Calculated properties

transition-state theory on rev-vdW-DF2//r2SCAN+rVV10 run on amorphous SiO2 surface with an OH density of 4.1 nm⁻², (1,3-cyclohexadiene)(p-cymene)ruthenium adsorbed on a full inhibitor layer of (dimethylamino)trimethylsilane (bound by SiMe3(NMe2) + H* → SiC3H9* + C2H7N; 2.8 per nm²), cell footprint 1.45 nm², gas pressure set to 10 Pa (remark: not checked against measurements; one patch of a glass that a learned potential made; the slab has a lower form; with estimated vibrations) finished: common logarithm of the fraction of sites occupied by the intact molecule at equilibrium at 250 °C, disregarding reactions = -10.3
transition-state theory on rev-vdW-DF2//r2SCAN+rVV10 run on pristine Mo(110), MoO2Cl2 adsorbed on a full inhibitor layer of benzenethiol (bound by PhSH → C6H5* + S* + ½ H2; 2.0 per nm²), cell footprint 1.54 nm², gas pressure set to 10 Pa (remark: not checked against measurements; with estimated vibrations) finished: common logarithm of the fraction of sites occupied by the intact molecule at equilibrium at 400 °C, disregarding reactions = -1.0
transition-state theory on r2SCAN+rVV10 run on amorphous Si3N4 surface with 4.3 NH2 nm⁻² and 4.3 NH nm⁻², MoO2Cl2 adsorbed on a full inhibitor layer of butylamine (bound by BuNH2 → C4H11N*; 1.7 per nm²), cell footprint 1.16 nm², gas pressure set to 10 Pa (remark: not checked against measurements; one patch of a glass that a learned potential made; the slab has a lower form; with estimated vibrations) finished: common logarithm of the fraction of sites occupied by the intact molecule at equilibrium at 400 °C, disregarding reactions = -0.2
transition-state theory on HSE06-D3(BJ)//r2SCAN+rVV10 run on unpassivated a-Al2O3 slab without adsorbates, methoxo(methyl)bis(methylcyclopentadienyl)hafnium adsorbed, cell footprint 1.11 nm², gas pressure set to 10 Pa (remark: not checked against measurements; one patch of a glass that a learned potential made; the adsorbed molecule has a nearly broken bond) finished: common logarithm of the fraction of sites occupied by the intact molecule at equilibrium at 250 °C, disregarding reactions = 0.0